{"compound": "CuCdZn₄O₆", "space_group": "No. 8", "method": "hybrid DFT (HSE06)", "magnetic moment [μB/atom]": 0.08}
{"compound": "Cs2MnTe2", "space_group": "Ibam", "system": "-4.5% uniaxial strain along [010], other dimensions held", "method": "DFT-LDA", "magnetic moment [μB/atom]": 1.00}
{"compound": "Li₄Nb₃Mn₃Te₂O₁₆", "space_group": "No. 8", "system": "uniaxial [010] strain of -2.4%", "method": "DFT (PBE)", "remark": "not the ground state", "magnetic moment [μB/atom]": 0.52}
{"compound": "MnNbGa₂", "space_group": "No. 31", "method": "DFT (PBEsol)", "remark": "not the ground state", "magnetic moment [μB/atom]": 0.45}